With DFT (PBE), we obtain for K2Au2I3Br3 in Fmm2 a me* of 0.19 m0.

With DFT (PBE), we obtain for Ga2O3 in R-3c (on the lattice of Sc2O3) a me* of 0.11 m0. Measurements on Ga2O3 (β, C2/m) find an electron mass of 0.28 m_e (isotropic average, n-type, optical Hall effect).

With GFN1-xTB (tight binding), we obtain for W2Mo2SSe7 in P3m1, No. 156 ((0001) plane strained biaxially by -1.5%) a me* of 0.89 m0.

With DFT (PBEsol), we obtain for MgZnW2O8 in P2, No. 3 (+2.4% [001] uniaxial strain) a me* of 2.21 m0.

With BLYP, we obtain for RbNaPb2Cl6 in P4/mmm, No. 123 (external pressure of 6 GPa) a me* of 0.37 m0.

With optB88-vdW, we obtain for W2Mo2Se3Te5 in P3m1, No. 156 (-1% [0001] uniaxial strain) a me* of 0.47 m0.

Calculations on ordered Mg0.4Zn0.6S in R3m, No. 160 ((0001) plane strained biaxially by -1.5%) with DFT (PBEsol) yield a me* of 0.20 m0.

Calculations on an atomically thin sheet of SnS (with the lattice vectors of SnSe) with GLLB-SC yield a me* of 0.21 m0.

With DFT (PBE), we obtain for Ag2TaNbO6 in R3, No. 146 a me* of 0.62 m0.

With r2SCAN meta-GGA, we obtain for BiGaO3 in Pm-3m a me* of 0.22 m0.

With DFT-LDA, we obtain for Pb3Zn3TeS2Se3 in P31m a me* of 0.60 m0.

Calculations on Sr3Hf2SnO9 in P-3m1 (+1.6% biaxial strain in the (0001) plane) with DFT (PBEsol) yield a me* of 0.39 m0.